Within HISS, one excess H2O in molecular or dissociated (2 OH) form in a-InGaZnO₄ with its density lowered to 4.75 g/cm³ (at a site beside a void where it rests at charge 0 as two hydroxyls, with O bonded to Zn at 2.08 Å, Zn at 2.13 Å, Zn at 2.16 Å, and O bonded to Zn at 1.99 Å, In at 2.12 Å) (remark: a learned potential made the glass; not checked against measurements, and a related check on crystals missed; one site in one model) is found to have a reaction energy for dissociation of the molecule into two hydroxyls of -1.20 eV.